Al₄InAsSb₄ [R3m, No. 160], tin substituting for indium (Sn(In)), site fraction 1/4; r2SCAN meta-GGA; a-axis length: 4.353 angstrom; c-axis lattice parameter: 53.59 angstrom; average bond length at the dopant site (4 nearest neighbors): 2.834 angstrom; per-atom volume change ΔV/V_0: 0.465 %
V₃BaO₈ [P2₁/m, No. 11], fluorine substituting for oxygen (F(O)) (site 3 of 6), site fraction 1/32; r2SCAN meta-GGA; a-axis length: 7.421 angstrom; b lattice parameter: 5.532 angstrom; c-axis lattice parameter: 8.207 angstrom; average bond length at the dopant site (2 nearest neighbors): 1.901 angstrom; per-atom volume change ΔV/V_0: 0.004 %
spinel Mg₂SiO₄, arsenic substituting for silicon (As(Si)), site fraction 1/8; r2SCAN meta-GGA; a-axis length: 8.108 angstrom; average bond length at the dopant site (4 nearest neighbors): 1.858 angstrom; per-atom volume change ΔV/V_0: 1.753 %
Hg₂CdMgTe₄ [P4̄2m, No. 111], gold substituting for cadmium (Au(Cd)), site fraction 1/4; r2SCAN meta-GGA; a-axis length: 6.533 angstrom; c-axis lattice parameter: 6.493 angstrom; average bond length at the dopant site (4 nearest neighbors): 2.724 angstrom; per-atom volume change ΔV/V_0: -1.039 %
Cu₂La₂O₅ [Pbam, No. 55], lutetium substituting for lanthanum (Lu(La)), site fraction 1/8; DFT (PBEsol); a-axis length: 5.437 angstrom; b lattice parameter: 10.37 angstrom; c-axis lattice parameter: 3.824 angstrom; per-atom volume change ΔV/V_0: -0.571 %
HfZr3TiN5 [I4mm], O substituting for N (next to 4 Hf and 2 Zr), 1 in 25; r2SCAN meta-GGA; a-axis length: 3.196 angstrom; c-axis lattice parameter: 22.60 angstrom; average bond length at the dopant site (6 nearest neighbors): 2.357 angstrom; per-atom volume change ΔV/V_0: 0.105 %
Bi₂Y₃S [P3̄m1, No. 164], molybdenum substituting for bismuth (Mo(Bi)), site fraction 1/8; r2SCAN meta-GGA; a-axis length: 4.310 angstrom; c-axis lattice parameter: 10.40 angstrom; average bond length at the dopant site (6 nearest neighbors): 2.830 angstrom; per-atom volume change ΔV/V_0: 0.109 %
Ga₃InSe₄Te₂ [Cm, No. 8], sulfur substituting for tellurium (S(Te)) (next to 3 Ga), 16.7% S doping; HSE06 hybrid DFT; a-axis length: 13.25 angstrom; b lattice parameter: 4.020 angstrom; c-axis lattice parameter: 11.87 angstrom; average bond length at the dopant site (3 nearest neighbors): 2.360 angstrom; per-atom volume change ΔV/V_0: -2.074 %
Ca4AsBiO [I4mm]; r2SCAN meta-GGA; a-axis length: 4.611 angstrom; c-axis lattice parameter: 16.36 angstrom
Au₆Si [P4/mmm, No. 123]; r2SCAN meta-GGA; a-axis length: 4.189 angstrom; c-axis lattice parameter: 7.032 angstrom
θ-TaN [P-6m2], Pd substituting for Ta, 1 in 18; r2SCAN meta-GGA; a-axis length: 2.945 angstrom; c-axis lattice parameter: 2.875 angstrom; average bond length at the dopant site (6 nearest neighbors): 2.384 angstrom; per-atom volume change ΔV/V_0: 0.306 %
Al₆P₃As₂Sb [Pm, No. 6], lead substituting for aluminum (Pb(Al)) (site 6 of 6), site fraction 1/12; r2SCAN meta-GGA; a-axis length: 5.700 angstrom; b lattice parameter: 4.030 angstrom; c-axis lattice parameter: 12.20 angstrom; average bond length at the dopant site (4 nearest neighbors): 2.770 angstrom; per-atom volume change ΔV/V_0: 3.385 %